{"compound": "unsupported 3-cation-layer slab model of the rutile (P42/mnm) TiO2 (100) surface", "system": "adsorbate-free", "method": "r2SCAN+rVV10", "remark": "not checked against measurements", "average cation Bader charge in cation layer 1 from the surface (averaged over both surfaces) [e]": 2.28, "average cation Bader charge in cation layer 2 from the surface (averaged over both surfaces) [e]": 2.37}
{"compound": "a free-standing (010) film of 6 cation layers cut from polar orthorhombic (Pca21) ZrO2", "system": "polar axis c, in-plane lattice relaxed, with areas as cut, bare", "method": "r2SCAN+rVV10", "remark": "not checked against measurements", "average cation Bader charge in cation layer 1 from the surface (averaged over both surfaces) [e]": 2.59, "average cation Bader charge in cation layer 2 from the surface (averaged over both surfaces) [e]": 2.67, "average cation Bader charge in cation layer 3 from the surface (averaged over both surfaces) [e]": 2.68}
{"compound": "unsupported 6-cation-layer (010) slab cleaved from ferroelectric o-HfO2 (Pca21)", "system": "polar axis along [001], (2×1) surface cell, no adsorbates", "method": "r2SCAN+rVV10", "remark": "not checked against measurements", "average cation Bader charge in cation layer 1 (counted from the surface with the higher vacuum level) [e]": 2.57, "average cation Bader charge in cation layer 2 (counted from the surface with the higher vacuum level) [e]": 2.65, "average cation Bader charge in cation layer 3 (counted from the surface with the higher vacuum level) [e]": 2.66, "average cation Bader charge in cation layer 4 (counted from the surface with the higher vacuum level) [e]": 2.66, "average cation Bader charge in cation layer 5 (counted from the surface with the higher vacuum level) [e]": 2.65, "average cation Bader charge in cation layer 6 (counted from the surface with the higher vacuum level) [e]": 2.57}
{"compound": "a free-standing (101) film of 8 cation layers cut from polar orthorhombic (Pca21) Hf0.5Zr0.5O2", "system": "polar axis c, Hf and Zr in alternate planes, with 4 H2O taken up on each face per 37 Å² cell", "method": "r2SCAN+rVV10", "remark": "not checked against measurements; it may have no barrier to the lower form; only metastable", "average Bader charge on the cations of cation plane 1, counting from the surface with positive polarization charge [e]": 2.69, "average Bader charge on the cations of cation plane 2, counting from the surface with positive polarization charge [e]": 2.67, "average Bader charge on the cations of cation plane 3, counting from the surface with positive polarization charge [e]": 2.67, "average Bader charge on the cations of cation plane 4, counting from the surface with positive polarization charge [e]": 2.67, "average Bader charge on the cations of cation plane 5, counting from the surface with positive polarization charge [e]": 2.68, "average Bader charge on the cations of cation plane 6, counting from the surface with positive polarization charge [e]": 2.67}